DFT results

Within DFT (PBEsol), BeCdGe2As4 in I-42m, #121 (with the lattice vectors of BeZnGe2As4) (remark: without LO-TO splitting) is found to have a highest zone-center phonon frequency of 562 cm⁻¹.
Within r²SCAN+D3(BJ), Ba3Sr3B2P2O6 in P-6m2 is found to have a formation energy of -2.6 eV per atom.
Within SevenNet-0 (machine-learned potential), ZrMoC2 in R3m is found to have a formation energy of -0.3 eV per atom.
Rh3Ir in Pm-3m, #221 (uniaxial strain ε = +1.5% along [001]) was studied in r2SCAN meta-GGA, where its density equals 14.95 g/cm³, its mean distance to the nearest neighbour equals 2.682 Å, its shortest distance from Ir to its first shell of neighbours equals 2.682 Å, its longest distance from Ir to its first shell of neighbours equals 2.709 Å and its mean transverse strain equals -0.436 %.
Within DFT (PBEsol), MgRh5 in R32 is found to have an elastic constant C33 of 407.3 GPa, an elastic constant C44 of 80.34 GPa, a Poisson's ratio (Hill average) of 0.313, a longitudinal speed of sound in a polycrystal of 5.800 km/s, a transverse speed of sound in a polycrystal of 3.027 km/s and an elastic Debye temperature of 420.2 K.
Within DFT (PBEsol), vanadium monoxide in P4/nmm, #129 is found to have a lowest optical phonon at the zone centre (negative if imaginary) of 173.4 cm⁻¹.
Within vdW-DF-C09, MgZnTe2 in Pmc21, #26 is found to have a volume of 31 Å³ per atom.
Within DFT-LDA, MgCd2SeTe2 in P3m1 is found to have a hole mass (harmonic mean over directions) of 0.194 m_e, a shear modulus (Hill average) of 14.95 GPa, a Young's modulus (Hill average) of 40.46 GPa, an elastic constant C11 of 71.82 GPa and an elastic constant C12 of 36.97 GPa.
Within BLYP, C40 chromium disilicide (biaxial ε∥ = -1%, (0001) plane) is found to have a lowest optical phonon at the zone centre (negative if imaginary) of 203.7 cm⁻¹.
Within HSE06 hybrid DFT, CoIn2 in I4/mcm, #140 (remark: doubtful) is found to have an elastic constant C33 of 247.8 GPa, an elastic constant C44 of 29.62 GPa, a Poisson's ratio (Hill average) of 0.299, a longitudinal speed of sound in a polycrystal of 4.461 km/s, a transverse speed of sound in a polycrystal of 2.389 km/s and an elastic Debye temperature of 297.8 K.
HgAlSbTe in R3m, #160 was studied in PET-OMAD-S+D3(BJ) (machine-learned potential), where its bulk modulus equals 50 GPa.
ZnGeSe3 in R-3 was studied in HSE06+D3(BJ), where its formation energy equals -0.3 eV per atom.